Formula; Case; Functional; Remark; Adsorption energy ΔE_ads (exothermic negative) [eV]; ΔΔE_ads vs. clean surface (positive = weaker binding) [eV]
RuF5 adsorbed on the Ru(0001) surface precovered with 7.9 × 10^14 NH/cm²; surface cell area 1.02 nm²; optB88-vdW//rev-vdW-DF2; "the same calculation in rev-vdW-DF2 missed its lab check on clean surfaces; the layer rearranges into a higher form than its reference, and a lower one may exist"; -4.30; 0.21